DFT results

Calculations on Al_i in C-type Dy2O3 with r²SCAN (remark: the spin is unsure; a lower state may be missing) yield a no. of unpaired e⁻ (charge +3) of 0.0 and a no. of unpaired e⁻ (charge +2) of 1.

Calculations on the aqueous reaction H13FSi9 (SMILES F[Si]12[SiH2][SiH]3[SiH2][SiH]([SiH2][SiH]1[SiH2]3)[SiH2]2) + H2O2 → H13FOSi9 (SMILES F[Si]12O[SiH2][SiH]3[SiH2][SiH]([SiH2][SiH]1[SiH2]3)[SiH2]2) + H2O (undissociated species, c = 1 mol/L, pure H2O as implicit solvent only) with ωB97M-V/C-PCM//B3LYP-D4 (remark: checked against only a few measurements) yield a reaction free energy at 25 °C of -510.0 kJ/mol.

Calculations on an O atom (bonded to 1 Ga and 2 Zn; 2.60 Å from the defect) at interstitial H (charge -1; as H on metal; nearest metals In at 1.7 Å, Zn at 1.9 Å, Ga at 2.3 Å, Ga at 2.9 Å and In at 3.3 Å) in amorphous In-Ga-Zn-O (In:Ga:Zn = 1:3:2) with LAK on r²SCAN geometries (remark: such values missed their lab check; a learned potential made the glass; usually not the lowest form at this charge) yield a ¹⁷O quadrupole coupling constant (C_Q) of 3.63 MHz.

With rev-vdW-DF2, we obtain for the reaction MoH2Cp2* + H* → MoHCp2* + H2* on Si-terminated tetragonal MoSi2(112) (remark: this method puts whole depositions too far uphill) a ΔrE for separately adsorbed species of 0.07 eV.

Calculations on the transition state of the gas-phase protolysis TaF5 + CH3CH(CH3)OH → Ta(CH3CH(CH3)O)F4 + HF (singlet path) with ωB97X-D3(BJ) yield an abs(ν_imag) of 271 cm-1 and a q_Hirshfeld (first reactant fragment) of -0.11 e.

With transition-state theory on r²SCAN+rVV10, we obtain for the reaction Ru(EtCp)2 → C14H17Ru* + H* (by C-H scission; Ru(EtCp)2 = bis(ethylcyclopentadienyl)ruthenium) at a full inhibitor layer of ethanethiol (bound by EtSH → C2H5S* + ½ H2; 6.3 per nm²), less one molecule per cell, on bare (0001) face of ruthenium (10 Pa gas pressure, 1.57 nm² cell) (remark: not checked against measurements; an unconfirmed saddle; with estimated vibrations) a kB T² d ln k/dT for the reaction from the adsorbed state at 250 °C of 0.76 eV, a log10 of the pre-exponential factor for the reaction from the adsorbed state in s⁻¹ at 250 °C of 12.8, a log10 of the surface reaction rate constant relative to the adsorbed state, k in s⁻¹, T = 250 °C of 5.5, a log10 of the rate constant of the reverse reaction in s⁻¹ at 250 °C of 8.7 and a log10 of the reactive sticking probability at 250 °C of -7.5.

With r²SCAN molecular dynamics, we obtain for the recoil ejection of HfF from the surface of initially bare monoclinic HfO2(-111), then modified (O replaced by 2 F: 0.8 per nm²) (kick along the outward normal to the group HfF as a whole with ligands that it shared with its neighbours, which has 5 Hf-O, 1 Hf-F and 1 F-Hf bonds to the surface and whose Hf lies 1.23 Å below the highest atom, 1.31 nm² cell at 0 K, one trajectory after a recoil of 19.28 eV) (remark: may be off, as the trajectory didn't conserve energy well) a HfF height at 13.57 fs relative to its initial position of 0.580 Å, a HfF height at 24.88 fs relative to its initial position of 1.01 Å, a HfF height at 39.9 fs relative to its initial position of 1.53 Å, a HfF height at 56.87 fs relative to its initial position of 2.02 Å, a HfF height at 79.72 fs relative to its initial position of 2.53 Å and a HfF height at 109.13 fs relative to its initial position of 3.01 Å.

Calculations on PF3 on PF3-precovered Ir(111) (precoverage 2.9 nm⁻²) (1.03 nm² of surface per periodic cell) with r²SCAN+rVV10//rev-vdW-DF2 (remark: the same calculation in rev-vdW-DF2 missed its lab check on clean surfaces) yield an E_ads (negative if bound) of -2.57 eV and a change in adsorption energy relative to the clean surface (positive = weaker binding) of -0.07 eV.